[r²SCAN] underdense amorphous InGaZnO₄ of density 4.75 g/cm³, O atom (bonded to 2 In and 2 Zn; 3.47 Å from the defect) at an O vacancy (charge +2; the missing O was bonded to 1 In, 1 Ga and 1 Zn; nearest metals Ga at 2.1 Å, In at 2.5 Å, Zn at 2.5 Å, In at 3.3 Å and Ga at 3.4 Å) (remark: not checked against measurements; a learned potential made the glass; without the cell's charged background, about 0.2 eV higher per unit of positive charge; with the core hole its sign may differ): initial-state O 1s binding-energy shift (relative to its element's mean in the defect-free film) = 0.09 eV, initial-state O 1s binding-energy shift (relative to the same atom without the defect) = 0.28 eV